DFT results

* adsorbate-free Ta(110), surface Ta atom (bonded to 10 Ta, and to Cl and Hf of the adsorbate; 0.1 Å above the adsorbate-free surface's top heavy atom) beside the adsorbed product of the step HfCl4 → HfCl3* + Cl*, 0.81 nm⁻² coverage: r2SCAN+rVV10 (remark: the product may have lower forms) length of the shortest tantalum–tantalum bond 2.80 angstrom, Ta-Ta bond length (max) 3.30 angstrom, Ta–Cl bond length to the adsorbate 2.75 angstrom, Ta–Hf bond length to the adsorbate 3.03 angstrom
* 4H-SiC/SiO$_{2}$ heterostructure formed on the polar faces (model no. 4), C atom (bonded to 3 Si at 1.88 to 1.91 Å and 1 P at 1.89 Å; bonded to the added P; 1.3 Å into the 4H-SiC from the interface at the Si face (0001) of 4H-SiC) at a C dangling bond (backed by three C, a C on a Si site of the top layer) with P in place of the C (charge 0; 0.6 Å into the 4H-SiC from the interface at the Si face (0001) of 4H-SiC) in a stack: HSE (remark: one small model of the interface) IAO-derived net atomic charge q(C) in the ground state -1.00 e